| compound | case | functional | mean NN distance [Å] | average nearest-neighbor distance at the 4-coordinate Zn site [Å] |
|---|---|---|---|---|
| defect chalcopyrite zinc gallium sulfide | same cell size and shape as CdGa2S4 | PBEsol | 2.313 | 2.381 |